Simulation summary

formula  symmetry  system  functional  HSE06-BTE ratio of four-phonon to total scattering for heat-conducting modes at T = 200 K [%]  Λ at κ_cum/κL = 0.5 (HSE06 phonon BTE, 200 K) [nm]
alpha-CuMoO4  P-1  temperature: 200  HSE06 hybrid DFT  20.6  22.5